{"compound": "gaseous W(CO)2(PH3)⁻", "system": "anion of: dicarbonyl(phosphine)tungsten", "method": "ωB97M-V//ωB97X-D3(BJ)", "multiplicity of the most stable spin state": 2}
{"compound": "amorphous In-Zn oxide (In:Zn = 1:5)", "system": "Zn atom (with a share of the trapped electrons; neighbours O at 1.91, 1.98 and 2.00 Å; nearest metal Zn at 2.46 Å; 4.1 Å from the defect) at interstitial H (charge -1; as a hydroxyl; nearest metals Zn at 2.4 Å, Zn at 2.5 Å, Zn at 2.5 Å, Zn at 2.5 Å and Zn at 2.6 Å)", "method": "HSE06 ΔSCF on r²SCAN geometries", "remark": "not checked against measurements; a learned potential made the glass; it may ionize in a larger cell; metals trap two of the electrons, and in HSE06 such forms are almost never as stable as charge +1; without the cell's charged background, about 0.2 eV higher per unit of positive charge", "Zn 2p XPS binding energy shift vs. the mean over Zn atoms in the defect-free film [eV]": -0.22}
{"compound": "Mn–Tc pair (neutral atoms, isolated)", "system": "state: lowest found, energy reference: free atoms", "method": "scalar-relativistic MP2", "remark": "not checked against measurements", "interaction energy ΔE_int at 0.3 Å [eV]": 7125.0, "interaction energy ΔE_int at 0.35 Å [eV]": 4758.4, "interaction energy ΔE_int at 0.4 Å [eV]": 3317.2, "interaction energy ΔE_int at 0.45 Å [eV]": 2375.3, "interaction energy ΔE_int at 0.5 Å [eV]": 1739.2, "interaction energy ΔE_int at 0.6 Å [eV]": 975.8}
{"compound": "alpha-AlF3", "space_group": "R-3c", "system": "H interstitial", "method": "HSE", "distance between H and its nearest neighbor F in the +1 charge state [Å]": 1.12, "distance between H and its nearest neighbor Al in the -1 charge state [Å]": 1.70}
{"compound": "interstitially incorporated Cd in amorphous SiO2", "system": "+2 charge state, Fermi level at the middle of the gap, averaged over supercells using the most stable site in each", "method": "r²SCAN+rVV10 on r²SCAN geometries", "remark": "not checked against measurements; a learned potential made the glass", "solution energy with respect to elemental bulk Cd [eV]": 2.81, "solution energy referenced to the isolated Cd atom [eV]": 1.48}
{"compound": "amorphous In-Zn-O with In:Zn = 1:1", "system": "Zn atom (neighbours O at 2.01, 2.01, 2.03 and 2.05 Å; H at 1.78 Å; nearest metal Zn at 2.72 Å; 1.78 Å from the defect) at interstitial H (charge -1; as H on metal; nearest metals Zn at 1.8 Å, In at 1.9 Å, Zn at 2.0 Å, Zn at 3.0 Å and In at 3.1 Å)", "method": "r²SCAN", "remark": "such values missed their lab check; a learned potential made the glass; it may ionize in a larger cell; usually not the lowest form at this charge", "⁶⁷Zn quadrupolar coupling constant C_Q [MHz]": 15.9, "EFG asymmetry parameter η": 0.26}
{"compound": "Ru6 cluster adsorbed on the clean (-111) surface of monoclinic HfO2", "system": "lowest-energy isomer identified, without surface reaction", "method": "GGA-PBEsol", "remark": "the same calculation in r2SCAN+rVV10 missed its lab check; rests on an intact structure that is metastable against reacting with the surface", "average adatom–adatom binding energy per atom of the cluster, isolated-adatom reference (positive = attractive) [eV]": 1.97, "energy cost of splitting off one atom as an isolated adatom [eV]": 2.85}
{"compound": "the reaction SiH2Cl2* → SiH2Cl* + Cl* on Si-terminated NiSi2(111)", "method": "r²SCAN+rVV10//rev-vdW-DF2", "remark": "not checked against measurements", "energy of reaction with all species adsorbed separately [eV]": -1.01}
{"compound": "a free-standing (01-12) film of 7 cation layers cut from α (corundum, R-3c) Ga2O3", "system": "indexed on a 5.0 × 5.0 × 13.4 Å cell, bare", "method": "PBEsol on r²SCAN+rVV10 geometries", "remark": "not checked against measurements", "surface energy σ (mean of both faces) [J m-2]": 1.55, "energy relative to the bulk β (C2/m) phase [meV per cation]": 392.5, "energy of the crystal that it was cut from relative to the bulk β (C2/m) phase [meV per cation]": 24.7, "abs. face-to-face vacuum-level offset [eV]": 1.21}
{"compound": "clean Si(111)-2×2 with adatoms", "system": "band of the umbrella of SiH3 bonded to Si (2 modes per cell) at the reacting site after the step Si2H6(g) → SiH3* + SiH3* (at an adatom and the nearest rest atom (bare Si and bare Si)), 1.5 nm² cell", "method": "rev-vdW-DF2", "remark": "not checked against measurements; the product may have lower forms", "integrated IR absorption intensity per cell, polarised along the surface normal [km/mol]": 250}
{"compound": "B20 RhSi", "space_group": "P213", "method": "r²SCAN", "a [Å]": 4.6829, "observed": "a = 4.675 Å (FeSi type (B20), X-ray diffraction)"}
{"compound": "amorphous In-Ga oxide (In:Ga = 1:1)", "system": "O atom (bonded to 3 Ga at 1.86 to 1.95 Å), defect-free, quenched sample 2", "method": "r²SCAN", "remark": "such values missed their lab check; a learned potential made the glass", "C_Q(¹⁷O) [MHz]": 6.12, "EFG asymmetry parameter η": 0.32}
{"compound": "quartz (SiO2)", "space_group": "P3221", "system": "C interstitial, spin state with total moment 0 μB for defect charge 0 and 1 μB for defect charge -1", "method": "DD-r²SCAN", "remark": "such values missed their lab check", "Franck–Condon relaxation energy in charge state 0 after a vertical transition from charge state -1 [eV]": 2.42, "Franck–Condon relaxation energy in charge state -1 after a vertical transition from charge state 0 [eV]": 1.73}
{"compound": "Al", "space_group": "Fm-3m", "system": "under (111)[-1-12] shear, all other stress components relaxed", "method": "r²SCAN", "remark": "past the first instability in r2SCAN", "Al–Al distance for the most elongated Al–Al neighbor pair under 17.5% shear strain [Å]": 3.020, "Al–Al distance for the most elongated Al–Al neighbor pair under 21% shear strain [Å]": 3.079, "Al–Al distance for the most elongated Al–Al neighbor pair under 22.6% shear strain [Å]": 3.107, "Al–Al distance for the most elongated Al–Al neighbor pair under 24.5% shear strain [Å]": 3.141, "Al–Al distance for the most elongated Al–Al neighbor pair under 28% shear strain [Å]": 3.206}
{"compound": "aqueous conversion of [RuOF4(H2O)] (octahedral, triplet) to [RuOF4(H2O)] (octahedral, singlet)", "method": "ωB97M-V/SMD//B3LYP-D4 with no outer waters", "remark": "not checked against measurements", "standard free energy change ΔG° at 25 °C [kJ mol⁻¹]": -11.6}
{"compound": "aqueous species CeCl(H2O)7³⁺", "system": "SAPR-8, S = 0", "method": "ωB97M-V/SMD//B3LYP-D4 with no outer waters", "Ce–Cl Wiberg bond index": 1.13, "Ce–Ow Wiberg bond index (min)": 0.43, "maximum cerium–water bond order (Wiberg)": 0.47}
{"compound": "SiC", "space_group": "P63mc", "system": "substitutional Se on the Si site at the (5,3) triple Shockley stacking fault on the (0001) plane, 4H polytype, Zhdanov notation read towards the Si face, charge state 0", "method": "r²SCAN (VASP)", "Bader charge on Se at the site closest to the fault plane [e]": 0.4, "minimum Se–C separation for the site nearest the fault plane [Å]": 1.941, "off-center displacement of Se at the site closest to the fault plane [Å]": 0.51, "Bader charge on Se in the bulk-like region far from the fault [e]": 0.7, "d_min(Se–C) far from the fault [Å]": 1.990, "distance of the Se atom from its ideal site in the bulk-like region far from the fault [Å]": 0.05}
{"compound": "C", "space_group": "Fd-3m", "system": "Ge on C's site next to O on C's site, in its lowest form at each charge", "method": "HSE", "ΔE_form at ε_vol = -1.5% (hydrostatic), q = -1, EF at VBM [meV]": 618, "ΔE_form at ε_vol = +1.5% (hydrostatic), q = -1, EF at VBM [meV]": -607, "change in defect formation energy at -2% biaxial strain in the (001) plane, most favorable orientation, charge state -1, Fermi level at the VBM [meV]": 1007, "change in defect formation energy at +2% biaxial strain in the (001) plane, most favorable orientation, charge state -1, Fermi level at the VBM [meV]": -1837, "formation energy at -1% strain under [110] uniaxial stress relative to the unstrained crystal, charge state -1, energetically most favourable orientation, Fermi level at the valence band maximum [meV]": 3, "formation energy at +1% strain under [110] uniaxial stress relative to the unstrained crystal, charge state -1, energetically most favourable orientation, Fermi level at the valence band maximum [meV]": -647}
{"compound": "β-phase Si3N4(0001) functionalized with 6.0 OH nm⁻² and 6.0 NH nm⁻²", "system": "recoil ejection of N from the surface, PKA: N with 3 N–Si bonds to the surface, depth from topmost atom: 1.18 Å, direction: outward normal, cell: 1.50 nm², temperature: 0 K", "method": "HSE06 on r²SCAN geometries", "remark": "not checked against measurements", "unrelaxed removal energy of neutral N (all atoms fixed) [eV]": 11.70}
{"compound": "IrCl(CO)3 adsorbed on the Ir(111) surface", "method": "optB88-vdW//rev-vdW-DF2", "remark": "the same calculation in rev-vdW-DF2 missed its lab check on binding energies", "Gibbs free energy change on adsorption (harmonic) at 200 °C and 10 Pa [eV]": -1.81, "Gibbs free energy change on adsorption (harmonic) at 300 °C and 10 Pa [eV]": -1.52, "Gibbs free energy change on adsorption (harmonic) at 400 °C and 10 Pa [eV]": -1.23}
{"compound": "sulfur vacancy near the interface between hexagonal BN and monolayer MoS2", "system": "1.5 Å inside the 1L-MoS2 from interface 2, site with 3 bonds to Mo", "method": "HSE06+D3(BJ)", "remark": "one site in one model; one charge is only metastable; not converged with the cell's size; a broken-symmetry spin state; this method missed its lab check", "vertical level above valence band of monolayer MoS2 (charge -1 to -2) [eV]": 2.30, "relaxation energy after the vertical transition from charge -1 to -2 [eV]": 0.09, "vertical level above valence band of monolayer MoS2 (charge -2 to -1) [eV]": 2.12, "relaxation energy after the vertical transition from charge -2 to -1 [eV]": 0.08, "configuration coordinate displacement ΔQ for the -1/-2 transition [amu^½ Å]": 3.3}
{"compound": "F-43m phase of SiGe with N-for-Ge substitution at 6.25% of the Ge positions (doping level 1.5×10²¹ cm⁻³)", "system": "ordered alloy, neutral dopants in a periodic supercell, undoped r2SCAN lattice parameters, 3m site symmetry, without SOC", "method": "HSE06 on r²SCAN geometries", "remark": "not checked against measurements", "calculated forbidden energy gap of the dopant-free host [eV]": 1.091}
{"compound": "surface reaction MoO(OH)Br2* + H* → MoOBr2* + H2O* on the Si-terminated Mo3Si(110) surface", "method": "optB88-vdW//rev-vdW-DF2", "remark": "this method puts whole depositions too far uphill", "energy of reaction with all species adsorbed separately [eV]": 0.24}
{"compound": "single cobalt adatom at an A-type step, with its square microfacet, on Cu(111)", "method": "transition-state theory on r²SCAN+rVV10", "remark": "this method missed its lab check on barriers", "jump rate per path over the step edge to the lower terrace at 25 °C [s⁻¹]": 4.9, "jump rate per path over the step edge to the lower terrace at 100 °C [s⁻¹]": 1100, "jump rate per path over the step edge to the lower terrace at 250 °C [s⁻¹]": 520000, "jump rate per path over the step edge to the lower terrace at 400 °C [s⁻¹]": 1.6e+07}
{"compound": "homogeneous gas reaction in which CrO2Cl2 and BH3 swap ligands to yield CrH(O)2Cl and BH2Cl", "method": "r²SCAN-D4//ωB97X-D3(BJ)", "remark": "not checked against measurements", "enthalpy of the singlet transition state for step 1 of 2 relative to the separated reactants at 298 K [kJ mol⁻¹]": -20.0}
{"compound": "C2H2 adsorbed at the Ru/Si-terminated (110) face of CsCl-type RuSi", "method": "detailed balance with unit sticking on r²SCAN+rVV10//rev-vdW-DF2", "remark": "the same calculation in rev-vdW-DF2 missed its lab check on binding energies", "log₁₀ of the desorption rate coefficient in s⁻¹ at 200 °C": -4.1, "log₁₀ of the desorption rate coefficient in s⁻¹ at 300 °C": -0.4, "log₁₀ of the desorption rate coefficient in s⁻¹ at 400 °C": 2.2}
{"compound": "adsorbed cobalt cluster of 6 atoms on the clean W-terminated WC(0001) surface", "system": "non-reacted adsorption configuration", "method": "r²SCAN+rVV10", "remark": "this method missed its lab check; a larger cell may hold a lower, longer shape", "energy of the heaped or upright form less the flat-lying form [eV]": 1.18}
{"compound": "loss of one O atom from adsorbed MoOBr4 to the surface, forming MoBr4* and O*, on Si-terminated MoSi2(112) in the tetragonal phase", "method": "r²SCAN+rVV10//rev-vdW-DF2", "remark": "the same calculation in rev-vdW-DF2 missed its lab check; the surface itself rearranges; a lower path, on which other bonds change too, may exist; only an estimate, as no saddle converged", "forward barrier Ea,fwd, referenced to the adsorbed reactant [eV]": 0.31}
{"compound": "amorphous Ga-Zn oxide (Ga:Zn = 5:1)", "system": "Ga atom (bonded to 4 O; 3.29 Å from the defect) at an O vacancy holding two H (charge 0; as two H on metals; the missing O was bonded to 3 Ga; nearest metals Ga at 1.6 Å, Ga at 2.0 Å, Ga at 2.1 Å, Ga at 3.5 Å and Ga at 3.5 Å)", "method": "r²SCAN", "remark": "not checked against measurements; a learned potential made the glass; with the core hole its sign may differ", "ΔEB(Ga 1s, initial state) with respect to the pristine-film Ga average [eV]": 0.06, "Ga 1s binding energy shift in the initial-state approximation, relative to the same atom without the defect [eV]": -0.24}
{"compound": "dissociation of SI2 into SI and I in the gas phase", "method": "r²SCAN-D4//ωB97X-D3(BJ)", "remark": "not checked against measurements", "bond cleavage energy at 0 K [eV]": 1.54}
{"compound": "gaseous Si(OMe)2(OAc)", "system": "name: (acetato)dimethoxosilicon", "method": "ωB97M-V//ωB97X-D3(BJ)", "remark": "not checked against measurements", "adiabatic electron affinity (anion optimises to a rearranged structure) [eV]": 1.64}
{"compound": "the gas-phase ligand exchange RhCl(CO)2 + Si2H6 → RhH(CO)2 + SiH3SiH2Cl", "method": "ωB97M-V//ωB97X-D3(BJ)", "remark": "not checked against measurements", "enthalpy change of the reaction at 298 K [kJ mol⁻¹]": -5.3, "ΔG_rxn (100 °C, 1 bar) [kJ mol⁻¹]": -14.2, "ΔG_rxn (200 °C, 1 bar) [kJ mol⁻¹]": -16.6, "ΔG_rxn (300 °C, 1 bar) [kJ mol⁻¹]": -19.0, "ΔG_rxn (400 °C, 1 bar) [kJ mol⁻¹]": -21.4}